First-principles data

* monoclinic CrKF$_{5}$ (C2/c): r²SCAN+U density 3.06 g/cm³
* rhombohedral copper trifluoride (R-3): r²SCAN+rVV10 density 4.23 g/cm³, energy above competing phases 60 meV/atom, cohesive energy 3.34 eV/atom
* orthorhombic Ti$_{2}$GaCsO$_{6}$ (Immm): r²SCAN+rVV10 density 4.57 g/cm³, energy above competing phases 20 meV/atom, cohesive energy 5.96 eV/atom
* Sr2CoRuO6 (P1): r2SCAN density 5.81 g/cm³, energy above competing phases 47 meV/atom, cohesive energy 5.21 eV/atom